compound, symmetry, functional, result
Cs4Re6S13, C2/c, r2SCAN+rVV10, distance to the next valence band 0.07 eV
NbFe4Al, F-43m, r2SCAN, volume 13.1 Å³ per atom
LaPd₂Si₂, #139, r2SCAN, absorption of a small sphere in water (400 to 700 nm) 26 μm²/μm³; absorption of a small sphere in water (700 to 1350 nm) 6.7 μm²/μm³
Nb₁₁Co₄Ir₉, #65, r2SCAN, "sizes of spin moments (with spin-orbit coupling, Co) 0.76 μB"
Y₃Ga₅SnO₁₄, #150, r2SCAN shifted to the HSE06 gap, onset of direct absorption at 1 per μm 5.11 eV; theoretical onset above band gap 0.03 eV; onset of direct absorption at 10 per μm 5.94 eV; direct absorption at 589 nm 0.00 per μm; efficiency of an ideal solar cell 0.5 μm thick by direct absorption 0.0 %
HfTiPd₄Al₂, #187, r2SCAN, formation energy -0.77 eV per atom
Sn2OF2, P42/nmc, r2SCAN, field gradient Vzz (F) 4.44 ×10²¹ V/m²; field gradient's asymmetry (F) 0.27
Ni3TiSb2(PO4)6, R3, r2SCAN+U, mean Bader basin volume (Ni) 9.2 Å³; mean Bader basin volume (Ti) 6.6 Å³; mean Bader basin volume (Sb) 14.5 Å³; mean Bader basin volume (P) 2.9 Å³; mean Bader basin volume (O) 15.2 Å³